First-principles data

one-shot HSE06 on r2SCAN+rVV10 orbitals and geometries predicts that a free-standing (100) film of 16 cation layers cut from tetragonal (P42/nmc) HfO2 (indexed on a 3.6 × 3.6 × 5.2 Å cell, bare) (remark: not checked against measurements; the k-mesh can miss a band edge) has an energy from the valence band maximum to the vacuum level (average of both surfaces) of 6.62 eV, a depth of the conduction band minimum below the vacuum level, averaged over both faces of 1.26 eV and a calculated energy gap (counting any surface states) of 5.37 eV.